{"compound": "cubic GeHfO3", "space_group": "Pm-3m, No. 221", "method": "SevenNet-l3i5 (machine-learned potential)", "shear modulus (Hill average) [GPa]": 66.97, "Young's modulus (Hill average) [GPa]": 177.7, "elastic constant C11 [GPa]": 338.0, "elastic constant C12 [GPa]": 87.64, "elastic constant C44 [GPa]": 42.86, "Poisson's ratio (Hill average)": 0.327}
{"compound": "CoNi2RhAl4", "space_group": "Pmmm", "method": "SevenNet-l3i5 (machine-learned potential)", "volume [Å³ per atom]": 12.5}
{"compound": "SSb2SeTe", "system": "sheet, +4.5% in-plane biaxial strain", "method": "DFT-PBE", "mean distance to the nearest neighbour [Å]": 2.920, "height between the outermost atoms [Å]": 6.562, "shortest distance from Te to its first shell of neighbours [Å]": 3.024, "longest distance from Te to its first shell of neighbours [Å]": 3.024}
{"compound": "Cd5SeTe4", "space_group": "C2/m", "method": "revPBE", "formation energy [eV per atom]": -0.31}